1. Fe2P-type Pt2Ge (P-62m), (10-10) surface, 11.8 Å film: GGA-PBEsol E_surf 1.6 J/m²
2. α-CTa2 (P-3m1), (11-20) surface, 6.2 Å film: GGA-PBE (remark: doubtful: it includes the strain energy of another functional's geometry) E_surf 3.6 J/m²
3. L12 TaCo3 (Pm-3m), (111) surface, 10.5 Å film: GGA-PBEsol E_surf 3.1 J/m²
4. Hf₄PtCd (C2/m), (100)-oriented surface, film 17.3 angstroms in thickness: GGA-PBEsol (remark: doubtful: it includes the strain energy of another functional's geometry) E_surf 2.7 J/m²